wurtzite gallium nitride (#186), Fe_{Ga} center, charge 0, spin 5/2, about C3v symmetry, nucleus: Ga with 4 N at 1.95 to 1.96 Å, 5.18 Å from the atom with the most spin | r²SCAN on HSE06 geometries (remark: the isotropic part lacks core polarization; in a test radical the isotropic part was over 25% off the all-electron value) | isotropic hf interaction constant a of ⁶⁹Ga: -0.65 MHz | ⁶⁹Ga anisotropic hyperfine parameter b (A∥ = a + 2b): 0.10 MHz